DFT results

We ran PBE+D3(BJ) on CdZnP2S6 [C2] (-1% biaxial strain parallel to (001)) and found that its cell volume per atom is 20.1 Å³/atom.

We ran PBEsol on Co3Ni3Cd2C2 [P4mm] and found that its magnetic moment per atom is 0.07 μB per atom.

When ordered Cd0.75Zn0.25Te [Pm] is calculated with PET-MAD-S 1.6 (machine-learned potential), the cell volume per atom is 33.4 Å³/atom.

We ran PBE on AgNi2Al [F-43m] (under an applied pressure of 6 GPa) and found that its cell volume per atom is 12.8 Å³/atom.

When Pb2HfTiO6 [P4mm] (+1.6% biaxial strain parallel to (110)) is calculated with TPSS (remark: doubtful), the conduction-band effective mass is 0.99 m₀.

We ran PET-OMat-S (machine-learned potential) on TaVP2 [P4/mmm] (remark: not the ground state; without LO-TO splitting) and found that its highest Γ-point phonon frequency is 345 cm^-1.

When HfTa [I4_1/amd] is calculated with MACE-MPA-0 (machine-learned potential) (remark: doubtful: it relaxed to a cell whose proportions differ from the given one's by over 8%), the ΔE_f is 0.14 eV/atom.

We ran PET-OMat-S (machine-learned potential) on epsilon-TiH2 [I4/mmm] (-1% biaxial strain parallel to (110)) (remark: without LO-TO splitting) and found that its highest Γ-point phonon frequency is 1329 cm^-1.